Simulation summary

Cu5AuSn2 (Amm2, orthorhombic) by PET-OMat-S (machine-learned potential) → lowest Γ-point phonon frequency excluding acoustic modes (imaginary reported as negative) 60.94 cm⁻¹
Zn3PbSSe2Te (Pm) by PET-OMAD-S (machine-learned potential) → lowest Γ-point phonon frequency excluding acoustic modes (imaginary reported as negative) 33.58 cm⁻¹
PbSrTiZrO6 (F-43m, cubic) by GGA-PBEsol → lowest Γ-point phonon frequency excluding acoustic modes (imaginary reported as negative) -140.3 cm⁻¹, ⟨ε∞⟩ 6.490
InGa2N3 (I-4m2, tetragonal), +1% uniaxial strain parallel to [001] by GFN1-xTB (tight binding) → lowest Γ-point phonon frequency excluding acoustic modes (imaginary reported as negative) 89.39 cm⁻¹